Simulation summary

GGA-PBE run on half-Heusler LuNiBi, (001) in-plane biaxial strain of -1.5%, no out-of-plane cell relaxation finished: energy relative to the unstrained cell = 6.610 meV/atom, mean in-plane stress, positive in tension = -3.256 GPa